DFT results

the reaction SiH3N(CH3)2* → SiH2N(CH3)2* + H* on Si-terminated MnP-type RhSi(011) (axes b < a < c) precovered with 3.8 CH2CHCH2 per nm², 1.58 nm² cell / r2SCAN+rVV10//rev-vdW-DF2 (remark: the same calculation in rev-vdW-DF2 missed its lab check on clean surfaces' barriers; the layer rearranges into a higher form than its reference, and a lower one may exist; an adsorbed state may be short-lived; it may split as it lands; the layer has a lower arrangement that the search missed) / activation barrier from the adsorbed reactant 0.01 eV
reaction SiHCl3* → SiCl3* + H* on Si-terminated C54-TiSi2(111) precovered with 3.9 (Cp) per nm², supercell area of 1.82 nm² / r2SCAN+rVV10//rev-vdW-DF2 (remark: the same calculation in rev-vdW-DF2 missed its lab check on clean surfaces' barriers; the layer has a lower arrangement that the search missed; DFT didn't follow the whole path; the saddle is mainly another motion than the bond's breaking) / activation barrier from the adsorbed reactant 1.90 eV / energy of the transition state relative to the gas-phase reactant 1.49 eV
Mo(NH<sub>3</sub>)P(PF<sub>3</sub>)<sub>4</sub>_ads → Mo(NH<sub>3</sub>)P(PF<sub>3</sub>)<sub>3</sub>_ads + PF<sub>3</sub>_ads on Mo<sub>2</sub>N(001) (β phase, Mo/N surface termination) / optB88-vdW//rev-vdW-DF2 (remark: the same calculation in rev-vdW-DF2 missed its lab check) / activation barrier from the adsorbed reactant 0.80 eV
the reaction Zn(C2H5)2* → Zn(C2H5)* + C2H5* on Mo(110) precovered with 5.3 Br per nm², 1.12 nm² cell / RPBE//rev-vdW-DF2 (remark: the layer rearranges into a higher form than its reference, and a lower one may exist; the reactant is unbound in this method, so this means little; the top lies below the separated reactants or products) / activation barrier from the adsorbed reactant -0.03 eV
N<sub>2</sub>H<sub>4</sub>(a) → NH<sub>2</sub>NH(a) + H(a) on the Ir(100) facet / rev-vdW-DF2 (remark: this method missed its lab check) / activation barrier from the adsorbed reactant 0.66 eV / energy of the transition state relative to the gas-phase reactant -1.30 eV
dissociation of adsorbed HfF<sub>4</sub> into adsorbed HfF<sub>3</sub> and F on the Hf/N-terminated HfN(100) surface / optB88-vdW//rev-vdW-DF2 (remark: the same calculation in rev-vdW-DF2 missed its lab check) / activation barrier from the adsorbed reactant 1.20 eV / energy of the transition state relative to the gas-phase reactant -2.27 eV
loss of one H atom from adsorbed CH<sub>3</sub>CH<sub>2</sub>CH<sub>2</sub>C to the surface, forming CH<sub>3</sub>CH<sub>2</sub>CHC* and H*, on Al-terminated Ni<sub>2</sub>Al<sub>3</sub>(10-11) / optB88-vdW//rev-vdW-DF2 (remark: the same calculation in rev-vdW-DF2 missed its lab check) / activation barrier from the adsorbed reactant 1.09 eV
dissociation of adsorbed SiH<sub>3</sub>I into adsorbed SiH<sub>3</sub> and I on Ni/Si-terminated NiSi(010) (b < a < c setting) / optB88-vdW//rev-vdW-DF2 (remark: the same calculation in rev-vdW-DF2 missed its lab check; it probably has a faster way to split) / activation barrier from the adsorbed reactant 0.04 eV / energy of the transition state relative to the gas-phase reactant -1.00 eV
reaction Ru(hfac)2(CO)2* → Ru(hfac)2(CO)* + CO* on Ru(0001) precovered with 23.9 B per nm², 1.59 nm² cell, hfac: hexafluoroacetylacetonate / optB88-vdW//rev-vdW-DF2 (remark: the same calculation in rev-vdW-DF2 missed its lab check on clean surfaces' barriers; the barrier may be too high, as the path starts above the reactants' lowest state; the search may have missed a lower arrangement of the layer) / activation barrier from the adsorbed reactant 1.41 eV / energy of the transition state relative to the gas-phase reactant 0.04 eV / energy of the transition state less that on the clean surface, both relative to the gas 3.14 eV
reaction Al(CH3)2Cl* → Al(CH3)Cl* + CH3* on Al-terminated θ-CuAl2(001) precovered with 3.8 (Cp) per nm², supercell area of 1.83 nm² / RPBE//rev-vdW-DF2 (remark: the surface itself rearranges; an adsorbed state may be short-lived; the barrier may be far too high, as the path may not begin at the reactant's lowest pose; the layer rearranges into a higher form than its reference, and a lower one may exist; the search may have missed a lower arrangement of the layer) / activation barrier from the adsorbed reactant 2.37 eV
surface reaction SiH<sub>3</sub>Cl_ad → SiH<sub>3</sub>_ad + Cl_ad on Si-terminated WSi<sub>2</sub>(112) (tetragonal phase) in the presence of 16.9 coadsorbed F per nm², supercell area of 1.24 nm² / optB88-vdW//rev-vdW-DF2 (remark: the same calculation in rev-vdW-DF2 missed its lab check on clean surfaces' barriers; the surface itself rearranges; the layer has a lower arrangement that the search missed; the layer rearranges into a higher form than its reference, and a lower one may exist; may include a further rebuilding of the surface) / activation barrier from the adsorbed reactant 4.05 eV
reaction AlH2(Cp)* → AlH2* + (Cp)* on Al-terminated D023-ZrAl3(110) / rev-vdW-DF2 (remark: this method missed its lab check) / activation barrier from the adsorbed reactant 0.59 eV / energy of the transition state relative to the gas-phase reactant -1.88 eV
reaction Co(cyclo[CCHCHCHCH])* → Co* + cyclo[CCHCHCHCH]* on Co/Si-terminated CoSi2(110) / RPBE//rev-vdW-DF2 (remark: the saddle has no imaginary mode on a rigid slab) / activation barrier from the adsorbed reactant 0.42 eV
PFO(a) → PO(a) + F(a) on the Co(0001) facet / rev-vdW-DF2 (remark: this method missed its lab check) / activation barrier from the adsorbed reactant 0.77 eV
CH<sub>3</sub>OH* dissociation to CH<sub>2</sub>OH* and H* on Rh(111) with 1.9 preadsorbed methylcyclopentadienyl groups per nm², supercell area of 1.57 nm² / rev-vdW-DF2 (remark: this method missed its lab check on clean surfaces' barriers) / activation barrier from the adsorbed reactant 0.60 eV / reverse activation barrier from the separately adsorbed products 0.72 eV
dissociation of adsorbed AlH<sub>2</sub>(CH<sub>3</sub>) into adsorbed AlH<sub>2</sub> and CH<sub>3</sub> on Al/Cu-terminated η2-CuAl(001) (axis setting b < c < a) / rev-vdW-DF2 (remark: this method missed its lab check) / activation barrier from the adsorbed reactant 0.77 eV / energy of the transition state relative to the gas-phase reactant -1.45 eV
the reaction Pt(CO)* → Pt* + CO* on Si-terminated PtSi(011) (axes b < a < c) precovered with 15.8 Si per nm², 1.58 nm² cell / RPBE//rev-vdW-DF2 (remark: the surface itself rearranges; the search may have missed a lower arrangement of the layer) / activation barrier from the adsorbed reactant 1.54 eV / reverse activation barrier from the separately adsorbed products 0.56 eV
the reaction Ni(CH2CHCH2)(Cp)* → Ni(cyclo[CCHCHCHCH])(CH2CHCH2)* + H* on Ni-terminated δ-Ni2Si(100) (axes b < a < c) precovered with 3.8 Cl per nm², 1.05 nm² cell / rev-vdW-DF2 (remark: this method missed its lab check on clean surfaces' barriers; the layer rearranges into a higher form than its reference, and a lower one may exist) / activation barrier from the adsorbed reactant 1.30 eV / energy of the transition state relative to the gas-phase reactant -1.03 eV
reaction Mo((CH3)3CN)2(N(CH3)2)2* → Mo((CH3)3CN)2(N(CH3)2)* + N(CH3)2* on Si-terminated tetragonal MoSi2(112) precovered with 1.8 (CH3)3CN per nm², supercell area of 1.65 nm² / rev-vdW-DF2 (remark: this method missed its lab check on clean surfaces' barriers; the surface itself rearranges; the barrier may be far too high, as the path may not begin at the reactant's lowest pose; the layer rearranges into a higher form than its reference, and a lower one may exist) / activation barrier from the adsorbed reactant 0.95 eV
reaction Ru(Me-amd)2(CO)2* → Ru(Me-amd)(CO)2* + Me-amd* on Al/Ru-terminated RuAl(110), Me-amd: N,N'-dimethylacetamidinate / optB88-vdW//rev-vdW-DF2 (remark: the same calculation in rev-vdW-DF2 missed its lab check) / activation barrier from the adsorbed reactant 0.47 eV / energy of the transition state relative to the gas-phase reactant -3.68 eV
the reaction RhCl3* → RhCl2* + Cl* on Al/Rh-terminated RhAl(110) precovered with 7.9 CH3 per nm², 1.01 nm² cell / RPBE//rev-vdW-DF2 (remark: an adsorbed state may be short-lived; the reactant is unbound in this method, so this means little) / activation barrier from the adsorbed reactant 0.27 eV
reaction Co(Me-amd)2* → Co(Me-amd)* + Me-amd* on Co/Si-terminated CoSi(100) precovered with 2.6 N(CH3)2 per nm², 1.56 nm² cell, Me-amd: N,N'-dimethylacetamidinate / RPBE//rev-vdW-DF2 (remark: a lower path may have been missed; DFT didn't follow the whole path; the reactant is unbound in this method, so this means little) / activation barrier from the adsorbed reactant 0.57 eV
O loss from cyclo[C(CH<sub>2</sub>O)CHCHCHCH]* to the surface, giving cyclo[C(CH<sub>2</sub>)CHCHCHCH]* + O*, on Pt(111) / RPBE//rev-vdW-DF2 / activation barrier from the adsorbed reactant 0.96 eV
loss of one H atom from adsorbed AlH<sub>2</sub> to the surface, forming AlH* and H*, on Al-terminated NiAl(100) / r2SCAN+rVV10//rev-vdW-DF2 (remark: the same calculation in rev-vdW-DF2 missed its lab check) / activation barrier from the adsorbed reactant 0.37 eV